Computed values

r²SCAN run on intermetallic Ti5Ir6Zn (Immm) finished: DOS at the Fermi level = 0.72 per eV per atom
r²SCAN run on hafnium disilicide (P6222) finished: DOS at the Fermi level = 0.33 per eV per atom
r²SCAN run on Nb3VSe6 (P6322) finished: DOS at the Fermi level = 0.073 per eV per atom
r²SCAN run on SrZr3N4 (strontium zirconium nitride) (R-3m) finished: DOS at the Fermi level = 0.21 per eV per atom
r²SCAN run on Ru2B3 (ruthenium boride) (P63/mmc) finished: DOS at the Fermi level = 0.19 per eV per atom
r²SCAN run on TiCr2B4 (Immm) finished: DOS at the Fermi level = 0.50 per eV per atom
r²SCAN run on intermetallic Sr2Pt3Zn4Sn (P-4m2) finished: DOS at the Fermi level = 0.30 per eV per atom
r2SCAN+rVV10 run on Ca2RhSb2 (calcium rhodium antimonide) (C2/m) finished: DOS at the Fermi level = 0.44 per eV per atom
r²SCAN run on Cr2MnSi6 (chromium manganese silicide) (C222) finished: DOS at the Fermi level = 0.27 per eV per atom
r²SCAN run on intermetallic Ag3AuZn3 (Cmmm) finished: DOS at the Fermi level = 0.26 per eV per atom
r²SCAN run on Y2AlGe2 (yttrium aluminum germanide) (Immm) finished: DOS at the Fermi level = 0.50 per eV per atom
r²SCAN run on EuCuP (europium copper phosphide) (P63/mmc) finished: DOS at the Fermi level = 0.42 per eV per atom
r²SCAN run on AgRhSe4 (silver rhodium selenide) (P2/m) finished: DOS at the Fermi level = 0.15 per eV per atom
r²SCAN run on intermetallic Zr5Rh4Zn (P4/mmm) finished: DOS at the Fermi level = 0.78 per eV per atom
r²SCAN run on Hf2Fe5B4 (Fmmm) finished: DOS at the Fermi level = 0.48 per eV per atom
r²SCAN run on intermetallic Y4NiSn8 (Pmm2) finished: DOS at the Fermi level = 0.33 per eV per atom
r²SCAN run on intermetallic MoNi2Rh (Pnma) finished: DOS at the Fermi level = 0.68 per eV per atom
r²SCAN run on Cs4TlPb3F12 (cesium thallium lead fluoride) (Im-3m) finished: DOS at the Fermi level = 0.17 per eV per atom
r²SCAN run on intermetallic Sr2CaAl (P4/mmm) finished: DOS at the Fermi level = 0.78 per eV per atom
r2SCAN+U run on La5NiFe4O15 (lanthanum nickel iron oxide) (C2/m) finished: DOS at the Fermi level = 0.032 per eV per atom
r²SCAN run on Mn2Co4Sn2C (I4/mmm) finished: DOS at the Fermi level = 0.52 per eV per atom
r²SCAN run on intermetallic WNiPt (Imm2) finished: DOS at the Fermi level = 0.54 per eV per atom
r²SCAN run on intermetallic HfTi2Rh (P4/mmm) finished: DOS at the Fermi level = 1.11 per eV per atom
r²SCAN run on Ca2Co2Ge2C (C2/m) finished: DOS at the Fermi level = 0.43 per eV per atom
r²SCAN run on intermetallic Sr2YMg9 (R-3m) finished: DOS at the Fermi level = 0.65 per eV per atom
r2SCAN+rVV10 run on Ni2GaTe3 (nickel gallium telluride) (P-3m1) finished: DOS at the Fermi level = 0.34 per eV per atom
r²SCAN run on intermetallic BaSrMgSn (F-43m) finished: DOS at the Fermi level = 0.22 per eV per atom
r2SCAN+rVV10 run on Sr3Au2As4 (strontium gold arsenide) (C2/m) finished: DOS at the Fermi level = 0.089 per eV per atom
r²SCAN run on Y2Co3Al9 (Cmcm) finished: DOS at the Fermi level = 0.41 per eV per atom
r²SCAN run on intermetallic Sr2InSn (P4/mmm) finished: DOS at the Fermi level = 0.44 per eV per atom
r2SCAN+rVV10 run on Cs4LiCa3Br12 (Im-3m) finished: DOS at the Fermi level = 0.65 per eV per atom
r²SCAN run on Zr2TiAgO (zirconium titanium silver oxide) (P4/mmm) finished: DOS at the Fermi level = 0.60 per eV per atom